Calculated properties

Compound	Symmetry	Functional	Formation energy [eV/atom]
intermetallic LaTiIr₂Ga	No. 119	DFT (PBEsol)	-0.76